{"compound": "Mn2FePdNi2", "space_group": "No. 156", "method": "PBEsol+DMFT", "maximum long-time d-shell magnetic moment in the paramagnetic phase [Bohr magnetons]": 3.622, "largest instantaneous d-shell moment m_inst [Bohr magnetons]": 3.763}
{"compound": "CdI2-type NiO2", "method": "PBEsol+DMFT", "maximum long-time d-shell magnetic moment in the paramagnetic phase [Bohr magnetons]": 0.041, "largest instantaneous d-shell moment m_inst [Bohr magnetons]": 1.191}
{"compound": "PdFe4", "space_group": "No. 12", "method": "PBEsol+DMFT", "maximum long-time d-shell magnetic moment in the paramagnetic phase [Bohr magnetons]": 2.282, "largest instantaneous d-shell moment m_inst [Bohr magnetons]": 2.618}
{"compound": "rutile CrO2", "space_group": "P42/mnm", "method": "PBEsol+DMFT", "remark": "not the ground state", "maximum long-time d-shell magnetic moment in the paramagnetic phase [Bohr magnetons]": 1.918, "largest instantaneous d-shell moment m_inst [Bohr magnetons]": 2.358}
{"compound": "FeNi2Ag", "space_group": "P4/mmm", "method": "PBEsol+DMFT", "maximum long-time d-shell magnetic moment in the paramagnetic phase [Bohr magnetons]": 2.292, "largest instantaneous d-shell moment m_inst [Bohr magnetons]": 2.612}
{"compound": "K2PdH3Cl", "space_group": "Amm2", "method": "PBEsol+DMFT", "maximum long-time d-shell magnetic moment in the paramagnetic phase [Bohr magnetons]": 0.013, "largest instantaneous d-shell moment m_inst [Bohr magnetons]": 0.671}
{"compound": "WVO4", "space_group": "I41md", "method": "PBEsol+DMFT", "maximum long-time d-shell magnetic moment in the paramagnetic phase [Bohr magnetons]": 0.431, "largest instantaneous d-shell moment m_inst [Bohr magnetons]": 1.603, "mass enhancement m*/m": 1.413}
{"compound": "Ru4ZnGa5", "space_group": "No. 123", "method": "PBEsol+DMFT", "maximum long-time d-shell magnetic moment in the paramagnetic phase [Bohr magnetons]": 0.140, "largest instantaneous d-shell moment m_inst [Bohr magnetons]": 1.455, "mass enhancement m*/m": 1.188}
{"compound": "Ba2CuO3", "space_group": "Immm", "system": "+2.4% uniaxial strain along [010]", "method": "PBEsol+DMFT", "maximum long-time d-shell magnetic moment in the paramagnetic phase [Bohr magnetons]": 0.045, "largest instantaneous d-shell moment m_inst [Bohr magnetons]": 0.673, "mass enhancement m*/m": 1.161}
{"compound": "NbVSe5", "space_group": "No. 129", "method": "PBEsol+DMFT", "maximum long-time d-shell magnetic moment in the paramagnetic phase [Bohr magnetons]": 0.172, "largest instantaneous d-shell moment m_inst [Bohr magnetons]": 1.800, "mass enhancement m*/m": 1.129}
{"compound": "Ba2CuFeO3S", "space_group": "No. 129", "method": "PBEsol+DMFT", "maximum long-time d-shell magnetic moment in the paramagnetic phase [Bohr magnetons]": 4.676, "largest instantaneous d-shell moment m_inst [Bohr magnetons]": 4.706}
{"compound": "pyrite-type PdF2", "method": "PBEsol+DMFT", "maximum long-time d-shell magnetic moment in the paramagnetic phase [Bohr magnetons]": 1.854, "largest instantaneous d-shell moment m_inst [Bohr magnetons]": 1.893}
{"compound": "RbCrS2O8", "space_group": "No. 147", "system": "sheared by +1.2% between the [0001] and [1-100] axes", "method": "PBEsol+DMFT", "maximum long-time d-shell magnetic moment in the paramagnetic phase [Bohr magnetons]": 2.939, "largest instantaneous d-shell moment m_inst [Bohr magnetons]": 3.072}
{"compound": "MnCrF5", "space_group": "No. 15", "method": "PBEsol+DMFT", "maximum long-time d-shell magnetic moment in the paramagnetic phase [Bohr magnetons]": 4.917, "largest instantaneous d-shell moment m_inst [Bohr magnetons]": 4.925}
{"compound": "PdCo2Ge2", "space_group": "P4/mbm", "method": "PBEsol+DMFT", "maximum long-time d-shell magnetic moment in the paramagnetic phase [Bohr magnetons]": 0.155, "largest instantaneous d-shell moment m_inst [Bohr magnetons]": 1.371, "mass enhancement m*/m": 1.373}
{"compound": "cubic perovskite BaNbO3", "space_group": "No. 221", "system": "pressure: 3 GPa", "method": "PBEsol+DMFT", "maximum long-time d-shell magnetic moment in the paramagnetic phase [Bohr magnetons]": 0.170, "largest instantaneous d-shell moment m_inst [Bohr magnetons]": 1.486, "mass enhancement m*/m": 1.228}
{"compound": "V5S4", "space_group": "No. 87", "method": "PBEsol+DMFT", "maximum long-time d-shell magnetic moment in the paramagnetic phase [Bohr magnetons]": 0.225, "largest instantaneous d-shell moment m_inst [Bohr magnetons]": 1.858, "mass enhancement m*/m": 1.311}
{"compound": "Co7Al", "space_group": "No. 225", "system": "+0.75% isotropic strain within the (001) plane", "method": "PBEsol+DMFT", "maximum long-time d-shell magnetic moment in the paramagnetic phase [Bohr magnetons]": 0.614, "largest instantaneous d-shell moment m_inst [Bohr magnetons]": 1.611, "mass enhancement m*/m": 1.899}
{"compound": "KRuO3", "space_group": "No. 148", "method": "PBEsol+DMFT", "maximum long-time d-shell magnetic moment in the paramagnetic phase [Bohr magnetons]": 0.282, "largest instantaneous d-shell moment m_inst [Bohr magnetons]": 1.654, "mass enhancement m*/m": 1.288}
{"compound": "PdC2O4", "space_group": "P21/c", "system": "on the lattice of NiC2O4", "method": "PBEsol+DMFT", "maximum long-time d-shell magnetic moment in the paramagnetic phase [Bohr magnetons]": 1.585, "largest instantaneous d-shell moment m_inst [Bohr magnetons]": 1.695}
{"compound": "SrPd4O8", "space_group": "No. 166", "method": "PBEsol+DMFT", "maximum long-time d-shell magnetic moment in the paramagnetic phase [Bohr magnetons]": 1.517, "largest instantaneous d-shell moment m_inst [Bohr magnetons]": 1.640}
{"compound": "WNbO4", "space_group": "No. 109", "method": "PBEsol+DMFT", "maximum long-time d-shell magnetic moment in the paramagnetic phase [Bohr magnetons]": 0.089, "largest instantaneous d-shell moment m_inst [Bohr magnetons]": 1.430, "mass enhancement m*/m": 1.039}
{"compound": "MnFeSe2", "space_group": "P-4m2", "system": "+3% uniaxial strain along [001]", "method": "PBEsol+DMFT", "maximum long-time d-shell magnetic moment in the paramagnetic phase [Bohr magnetons]": 2.524, "largest instantaneous d-shell moment m_inst [Bohr magnetons]": 3.023}
{"compound": "Co3Rh5", "space_group": "No. 123", "method": "PBEsol+DMFT", "maximum long-time d-shell magnetic moment in the paramagnetic phase [Bohr magnetons]": 0.802, "largest instantaneous d-shell moment m_inst [Bohr magnetons]": 1.696, "mass enhancement m*/m": 1.817}
{"compound": "Ta7Co", "space_group": "No. 229", "method": "PBEsol+DMFT", "maximum long-time d-shell magnetic moment in the paramagnetic phase [Bohr magnetons]": 0.308, "largest instantaneous d-shell moment m_inst [Bohr magnetons]": 1.546, "mass enhancement m*/m": 1.102}
{"compound": "La2Co2NiPt", "space_group": "Pmma", "system": "Pmma order with 0% unlike pairs", "method": "PBEsol+DMFT", "maximum long-time d-shell magnetic moment in the paramagnetic phase [Bohr magnetons]": 0.655, "largest instantaneous d-shell moment m_inst [Bohr magnetons]": 1.560, "mass enhancement m*/m": 2.006}
{"compound": "FeMnNi3", "space_group": "Cmcm", "method": "PBEsol+DMFT", "maximum long-time d-shell magnetic moment in the paramagnetic phase [Bohr magnetons]": 3.315, "largest instantaneous d-shell moment m_inst [Bohr magnetons]": 3.526}
{"compound": "ordered Rb2Zr0.5Ti0.5As2", "space_group": "No. 23", "system": "at the lattice parameters of Rb4ZrTiSb4", "method": "PBEsol+DMFT", "maximum long-time d-shell magnetic moment in the paramagnetic phase [Bohr magnetons]": 0.000, "largest instantaneous d-shell moment m_inst [Bohr magnetons]": 1.537}
{"compound": "Y3Co2Zn", "space_group": "No. 123", "method": "PBEsol+DMFT", "maximum long-time d-shell magnetic moment in the paramagnetic phase [Bohr magnetons]": 0.390, "largest instantaneous d-shell moment m_inst [Bohr magnetons]": 1.485, "mass enhancement m*/m": 1.613}
{"compound": "Cd4Co", "space_group": "No. 72", "method": "PBEsol+DMFT", "maximum long-time d-shell magnetic moment in the paramagnetic phase [Bohr magnetons]": 0.708, "largest instantaneous d-shell moment m_inst [Bohr magnetons]": 1.460, "mass enhancement m*/m": 2.063}
{"compound": "Y2CoNi4Si3", "space_group": "P-4m2", "method": "PBEsol+DMFT", "maximum long-time d-shell magnetic moment in the paramagnetic phase [Bohr magnetons]": 1.083, "largest instantaneous d-shell moment m_inst [Bohr magnetons]": 1.665, "mass enhancement m*/m": 2.163}
{"compound": "Ti8Rh", "space_group": "No. 139", "method": "PBEsol+DMFT", "maximum long-time d-shell magnetic moment in the paramagnetic phase [Bohr magnetons]": 0.349, "largest instantaneous d-shell moment m_inst [Bohr magnetons]": 1.707, "mass enhancement m*/m": 1.266}